{"compound": "RbZnCO3F", "space_group": "P-6m2", "method": "GW (G0W0 from PBE)", "calculated band gap [eV]": 3.05}
{"compound": "tetragonal CuLaSrO4", "space_group": "#107", "system": "biaxially strained by +3% in the (001) plane", "method": "DFT-r2SCAN", "density of states within about 0.2 eV of the Fermi level [states/eV per atom]": 0.220, "energy relative to the unstrained cell [meV/atom]": 13.92, "mean in-plane stress, positive in tension [GPa]": 5.732}
{"compound": "monoclinic NaKH2S2", "space_group": "#6", "system": "biaxially strained by -1.5% in the (001) plane", "method": "DFT-PBE", "strain normal to the (001) plane [%]": 0.671}
{"compound": "cubic zirconium nitride fluoride (ZrNF)", "space_group": "#216", "method": "revPBE", "volume [Å³ per atom]": 12.0}
{"compound": "PdZnAl6", "space_group": "Pmmm", "system": "-1% uniaxial strain along [100]", "method": "DFT-PBEsol", "longest distance from Pd to its first shell of neighbours [Å]": 2.832, "mean transverse strain [%]": 0.397}
{"compound": "tetragonal Al4CuRh", "space_group": "#97", "system": "under uniaxial strain of +2% in the [110] direction, other dimensions fixed", "method": "DFT-PBE", "density of states within about 0.2 eV of the Fermi level [states/eV per atom]": 0.412, "energy relative to the unstrained cell [meV/atom]": 3.360, "uniaxial stress, positive in tension [GPa]": 3.433}
{"compound": "TaTiGeSi3", "space_group": "C2", "system": "on the lattice of HfTiGeSi3", "method": "revPBE", "calculated band gap [eV]": 0.00}
{"compound": "ZrSnP2Cl2", "system": "sheet", "method": "DFT-PBEsol", "mean in-plane Young's modulus of the sheet [N/m]": 31.91}
{"compound": "trigonal Ga4TeSeS2", "space_group": "#156", "method": "DFT (LDA)", "remark": "without LO-TO splitting", "highest zone-center phonon frequency [cm⁻¹]": 328}
{"compound": "tetragonal Ru2CaSrO6", "space_group": "#121", "system": "under an applied pressure of 12 GPa", "method": "DFT-PBEsol", "change in volume [%]": -5.583}
{"compound": "trigonal Pb2Si4CGe5", "space_group": "#156", "system": "under an applied pressure of 1.5 GPa", "method": "DFT (LDA)", "volume [Å³ per atom]": 20.0}
{"compound": "orthorhombic GeSiO4", "space_group": "#46", "system": "under an applied pressure of 1.5 GPa", "method": "DFT-PBE", "density [g/cm³]": 2.710, "mean distance to the nearest neighbour [Å]": 1.661, "shortest distance from Ge to its first shell of neighbours [Å]": 1.727, "longest distance from Ge to its first shell of neighbours [Å]": 1.753, "change in volume [%]": -19.71}
{"compound": "CuSr2O2I2", "system": "sheet, in-plane strain: -1%, biaxial", "method": "PBE+D3(BJ)", "remark": "doubtful", "density of states within about 0.2 eV of the Fermi level [states/eV per atom]": 0.127}
{"compound": "Li4RuIrO6", "space_group": "C2", "method": "SevenNet-l3i5 (machine-learned potential)", "remark": "without LO-TO splitting", "highest zone-center phonon frequency [cm⁻¹]": 558}
{"compound": "trigonal Al3Ga2YN6", "space_group": "#156", "method": "PET-OMat-S (machine-learned potential)", "remark": "without LO-TO splitting", "highest zone-center phonon frequency [cm⁻¹]": 804}
{"compound": "Sc4InN5", "space_group": "Immm", "system": "-0.8% biaxial strain in the (010) plane", "method": "DFT-PBE", "hole mass (harmonic mean over directions) [m_e]": 0.467, "energy relative to the unstrained cell [meV/atom]": 1.947, "mean in-plane stress, positive in tension [GPa]": -3.160}
{"compound": "AlSb", "space_group": "Cmcm", "method": "DFT-r2SCAN", "formation energy [eV per atom]": 0.00, "lab value": "AlSb (zincblende, F-43m): formation enthalpy -50.2 kJ/mol (300 K)"}
{"compound": "GaAl", "space_group": "R-3m", "method": "DFT-PBE", "density of states within about 0.2 eV of the Fermi level [states/eV per atom]": 0.419}
{"compound": "trigonal Pb5SiC2", "space_group": "#156", "method": "DFT-PBEsol", "density of states within about 0.2 eV of the Fermi level [states/eV per atom]": 0.465}
{"compound": "orthorhombic Co3Fe2PrSi3", "space_group": "#63", "method": "DFT-PBE", "lattice constant a [Å]": 3.754, "lattice constant b [Å]": 11.73, "lattice constant c [Å]": 11.52}
{"compound": "cubic copper(II) selenide (CuSe)", "space_group": "#216", "method": "revTPSS", "calculated band gap [eV]": 0.00}
{"compound": "monoclinic Ir2Pt2SiGe3", "space_group": "#6", "method": "PET-OMat-S (machine-learned potential)", "remark": "without LO-TO splitting", "highest zone-center phonon frequency [cm⁻¹]": 374}
{"compound": "orthorhombic SnSi7", "space_group": "#25", "method": "SevenNet-l3i5 (machine-learned potential)", "bulk modulus [GPa]": 74}
{"compound": "rhombohedral magnesium zirconate (MgZrO3)", "space_group": "#161", "method": "PBE+U", "calculated band gap [eV]": 4.76}